Calculated properties

Formula, Symmetry, Case, measured, Functional, Remark, Result
rorisite (CaFCl), -, at p = 10 GPa, -, DFT (PBEsol), without LO-TO splitting, highest-frequency Γ mode without LO–TO splitting 393 cm⁻¹
β-Si3N4, P63/m, "+1% biaxial strain in the (10-10) plane, other dimensions held", unstrained Si3N4 (amorphous): band gap = 5.0 eV (stoichiometric), PBE0@PBE, -, theoretical bandgap 6.3 eV
α′-V2NaO5, -, Pmn2₁ symmetry before optimization, -, DFT (PBE), -, net magnetization 0.1 μ_B/atom
CuAu-ordered Ga2PAs, -, -, -, DFT-LDA, -, Voigt–Reuss–Hill shear modulus 48.67 GPa; Hill-averaged Young's modulus 122.4 GPa; c11 157.9 GPa; c12 32.93 GPa; c13 61.37 GPa
ReMoP2Cl2, Cm, (100) plane strained biaxially by -3%, -, PBE+D3(BJ), -, distance from Mo to its farthest first-shell neighbor 2.483 angstrom; strain perpendicular to the (100) plane 2.111 %
CdMgLi2, P63/mmc, -, -, DFT (PBEsol), -, "near-Fermi-level density of states (DOS, window half-width ≈ 0.2 eV) 0.460 states/eV per atom; c11 50.58 GPa; c12 38.17 GPa; c13 9.47 GPa; c33 41.24 GPa; c44 -2.38 GPa"
Cu2InGaO4, C2/m, -, -, DFT (PBE), -, E_f -1.2 eV atom⁻¹
SnGe3, R3m, [0001] axis strained uniaxially by +2%, -, DFT (PBE), -, "near-Fermi-level density of states (DOS, window half-width ≈ 0.2 eV) 0.090 states/eV per atom; energy difference ΔE with respect to the unstrained lattice 3.268 meV per atom; σ_uniaxial (tensile > 0) 1.923 GPa"